HSE06@PBE predicts that a two-dimensional structure of rhombohedral Bi2Se3 (1L) has a CBM depth below vacuum of 4.80 eV. PBE gives a (110) film of InSb (about 9 Å thick, with P for the outermost Sb) an ionization energy of 4.85 eV. PBEsol gives a substitutional Al impurity at the Si site in O3SiZn [R32] (1 in every 8 substituted) (remark: doubtful) a total spin magnetic moment of the cell of 0.171 μB and a highest spin magnetic moment among all atomic sites of 0.014 μB. WC predicts that L12 Pd3Pt has a V/N of 14.7 Å³ per atom. PBE predicts that NbTaTe8 [P422] has a lowest zone-centre optic mode frequency (negative when imaginary) of 63.72 cm⁻¹. PBEsol predicts that the (110) zircon-type LuO4P surface [I4_1/amd] (film thickness 9.6 Å) has a computed electronic band gap of 4.70 eV. In experiments on bulk LuO4P (I41/amd), the band gap is 8.27 eV (approximate value). optB88-vdW predicts that a two-dimensional structure of HfSe8TiZr2 [P2/m] (1L) has an ionization energy of 5.66 eV. PBE predicts that the (110) MoW surface [P4/mmm] (film thickness 9.0 Å) has an electron work function of 4.76 eV. PBE predicts that a (11-20) film of CdHgTe2 (about 7 Å thick ({110} on the underlying cubic axes), with Se for the outermost Te) has an ionization energy of 5.45 eV. PBEsol gives a neutral Y self-interstitial in SeY [I4/mmm] (-2% biaxial (001) strain, 32-atom supercell, Y-rich conditions) an E_f of 6.43 eV. PBE gives a neutral vacant C site (site 1 of 4) in C4NbSi3 [P3m1] (supercell of 32 atoms) an average displacement of first-nearest-neighbor atoms away from the defect site of 0.084 Å and a maximum host-atom displacement of 0.097 Å. PBEsol predicts that the (11-20) zeta-C3Nb4 surface (film thickness 7.8 Å) has a γ_surf of 3.49 J/m^2.